Simulation summary

According to transition-state theory on optB88-vdW//r2SCAN+rVV10, the reaction Mo(PhEt)2 → MoC8H10* + C8H10* (Mo(PhEt)2 = bis(ethylbenzene)molybdenum) on bare (111) face of copper (lateral cell area 1.48 nm², under 10 Pa of gas) (remark: r2SCAN+rVV10 missed its lab check on sticking probabilities; a by-product's leaving isn't counted; a structure isn't fully relaxed; crowded by its periodic images; the adsorbed molecule is an ion; the path was followed in a higher electronic state; the product can fall back, so it assumes a further step that takes 1 s; the saddle may be that of another motion; with estimated vibrations) has a log10 of the net turnover frequency in s⁻¹ at 150 °C, neglecting competing reactions of -5.3, a log10 of the net turnover frequency in s⁻¹ at 250 °C, neglecting competing reactions of -1.9, a log10 of the net turnover frequency in s⁻¹ at 350 °C, neglecting competing reactions of -1.5 and a log10 of the net turnover frequency in s⁻¹ at 450 °C, neglecting competing reactions of -2.8.
At the transition-state theory on r2SCAN+rVV10 level, the reaction HfCp(NMe2)3 → C11H22HfN3* + H* (by C-H scission; HfCp(NMe2)3 = (cyclopentadienyl)tris(dimethylamido)hafnium) at a full inhibitor layer of butyltrihydroxysilane (bound by Si(nBu)(OH)3 → SiC4H11O3* + ½ H2; 5.1 per nm²), less one molecule per cell, on bare Ru(0001) (1.57 nm² cell, gas at 10 Pa) (remark: not checked against measurements; a higher saddle may lie on the way; a product has no bond to the surface, and might desorb; an unconfirmed saddle; assumes that the H is carried off; the reference layer relaxed to a lower form; with estimated vibrations) shows a log10 of the net turnover frequency in s⁻¹ at 150 °C, neglecting competing reactions of -27.4, a log10 of the net turnover frequency in s⁻¹ at 250 °C, neglecting competing reactions of -23.5 and a log10 of the net turnover frequency in s⁻¹ at 350 °C, neglecting competing reactions of -20.8.
At the transition-state theory on optB88-vdW//r2SCAN+rVV10 level, the reaction [C6H5FN]* + HfCl4 → Cl* + [C6H5FN]HfCl3 at a full inhibitor layer of FC6H4NH2 (bound by FC6H4NH2 + OH* → C6H5NF* + H2O; 3.3 per nm²), less one molecule per cell, on amorphous HfO2 with 6.7 OH/nm² (lateral cell area 1.19 nm², under 10 Pa of gas) (remark: not checked against measurements; from a constrained structure, not a true saddle; in the adsorbed product the ligand only bridges to the surface; one patch of a glass that a learned potential made; with estimated vibrations) shows a log10 of the net turnover frequency in s⁻¹ at 150 °C, neglecting competing reactions of -11.0, a log10 of the net turnover frequency in s⁻¹ at 250 °C, neglecting competing reactions of -5.2 and a log10 of the net turnover frequency in s⁻¹ at 350 °C, neglecting competing reactions of -1.2.
According to transition-state theory on rev-vdW-DF2//r2SCAN+rVV10, the reaction MoO2Cl2 → MoO2Cl* + Cl* at a full inhibitor layer of CF3C2H4SH (bound by CF3C2H4SH → C3H4SF3* + ½ H2; 5.6 per nm²) on clean TiN(100) (lateral cell area 1.78 nm², under 10 Pa of gas) (remark: not checked against measurements; from a constrained structure, not a true saddle; its electronic state is in doubt; the final products' energy is unknown; the top may be a constrained point on the way into the layer; with estimated vibrations) has a log10 of the net turnover frequency in s⁻¹ at 250 °C, neglecting competing reactions of -37.3, a log10 of the net turnover frequency in s⁻¹ at 400 °C, neglecting competing reactions of -29.4 and a log10 of the net turnover frequency in s⁻¹ at 550 °C, neglecting competing reactions of -24.3.
At the transition-state theory on rev-vdW-DF2//r2SCAN+rVV10 level, the reaction Ru(EtCp)2 → Ru(EtCp)* + EtCp* (Ru(EtCp)2 = bis(ethylcyclopentadienyl)ruthenium) at a full inhibitor layer of butanethiol (bound by BuSH → C4H9S* + ½ H2; 6.1 per nm²) on bare (110) face of tungsten (lateral cell area 1.48 nm², under 10 Pa of gas) (remark: not checked against measurements; from a constrained structure, not a true saddle; the final products' energy is unknown; the inhibitors move aside, over an unknown barrier; with estimated vibrations) shows a log10 of the net turnover frequency in s⁻¹ at 150 °C, neglecting competing reactions of -122.9, a log10 of the net turnover frequency in s⁻¹ at 250 °C, neglecting competing reactions of -99.8 and a log10 of the net turnover frequency in s⁻¹ at 350 °C, neglecting competing reactions of -84.0.
According to transition-state theory on HSE06-D3(BJ)//r2SCAN+rVV10, the reaction CCTBA → Co2(CO)5(C6H10)* + CO (CCTBA = dicobalt hexacarbonyl tert-butylacetylene) on amorphous SiO2 with a methylated surface, used as a model of SiOCH, having 2.8 Si-CH3 and 1.4 OH per square nanometer (lateral cell area 1.45 nm², under 10 Pa of gas) (remark: r2SCAN+rVV10 missed its lab check on sticking probabilities; from a constrained structure, not a true saddle; its electronic state is in doubt; one patch of a glass that a learned potential made; the slab may have a lower form; with estimated vibrations) has a log10 of the net turnover frequency in s⁻¹ at 150 °C, neglecting competing reactions of -10.8, a log10 of the net turnover frequency in s⁻¹ at 250 °C, neglecting competing reactions of -9.4, a log10 of the net turnover frequency in s⁻¹ at 350 °C, neglecting competing reactions of -8.4 and a log10 of the net turnover frequency in s⁻¹ at 450 °C, neglecting competing reactions of -7.6.